DFT results

a-SiO2 surface at a coverage of 4.1 OH/nm², band of the O-H stretch of OH bonded to Si (2 modes per cell) at the reacting site before the step O-H* + Si(nPr)Cl3 → O-Si(nPr)Cl2* + HCl, 1.5 nm² supercell by PBEsol (remark: one small patch, and a learned potential made the glass) -> average length of the stretching bonds 0.970 Å
hydrogen-terminated silicon (100)-(2×1) with one hydrogen atom at each end of every dimer, band of the symmetric C-H stretch of CH3 bonded to C (one mode per cell) at the reacting site after the step Si-H* + Si(nPr)Cl3 → Si-Si(nPr)Cl2* + HCl, 1.2 nm² supercell by PBEsol (remark: the product may have lower forms) -> average length of the stretching bonds 1.104 Å